Compound; System; Theory; Remark; Average formation energy per adsorbate at a coverage of 4.5 nm⁻², relative to gas-phase CH4, NH3 and H2 [eV]
an adlayer of Me-amd on Co/Si-terminated CoSi(100); 1.56 nm² cell, Me-amd: N,N'-dimethylacetamidinate; rev-vdW-DF2; "not checked against measurements; at best metastable in rev-vdW-DF2; a forced packing, past saturation"; 3.72